[PBEsol] BiIn4Te3 (No. 139), neutral indium-site vacancy (next to 1 Bi and 5 Te), 32-atom supercell, referenced to the pure elements: E_form = 0.73 eV
[PBEsol] Nb4Ta2W (No. 12): N(E) within ~0.4 eV of EF = 1.192 states/eV per atom, energy of mixing ΔE_mix (reference states: WNb6 and WTa6, both in space group C2/m) = -1.469 meV atom⁻¹
[rMS-RPBEl] Hf2Ta2S3Se5 (Pm), sheet, 1 layer: N(E) within ~0.2 eV of EF = 0.388 states/eV per atom
[HSE12] Ga3N2P (P3m1), (11-20) surface, 8.5 Å film: EA = 3.89 eV
[PBEsol] NbPd, (100) film, about 9 Å thick (on the ordered crystal's own axes), with Hf for the outermost Nb: electron work function = 4.25 eV
[r2SCAN] delta-Ga3Ni5, lead atom occupying a gallium lattice site (next to 4 Ga and 8 Ni), sublattice concentration 1/12: N(E) within ~0.4 eV of EF = 0.483 states/eV per atom
[vdW-DF-cx] Au4Cu2Zn3, thin (001)-oriented layer, ≈12-Å-thick layer with the outermost Au substituted by Pd, indices in the ordered crystal's lattice basis: electron work function = 4.51 eV
[PBEsol] Nb5Cr4Al (P4/mmm): N(E) within ~0.2 eV of EF = 0.774 states/eV per atom, GH = 54.15 GPa, VRH Young's modulus = 149.0 GPa, elastic stiffness constant C11 = 324.7 GPa, elastic stiffness constant C12 = 128.2 GPa, elastic stiffness constant C13 = 154.0 GPa
[B3LYP+SOC] Cd3S4Te2Zn3 (No. 8): calculated widest band gap in the vicinity of the Fermi level = 1.432 eV, calculated energy gap between occupied and unoccupied states = 1.432 eV
[HSE06] AuBaCu (No. 187), cadmium atom occupying a gold lattice site, sublattice concentration 1/8 (remark: doubtful): ΔE_sub = 0.93 eV
[HSE06] Ga3AlP2Sb2 (Amm2), neutral Ga vacancy (site 1 of 2), 32-atom cell, from the pure elements (remark: doubtful: it includes the strain energy of another functional's geometry): E_form = 2.97 eV
[rev-vdW-DF2] As2CoRuSr (No. 119), neutral antisite ruthenium on the cobalt sublattice, supercell size: 25 atoms: N(E) within ~0.4 eV of EF = 0.457 states/eV per atom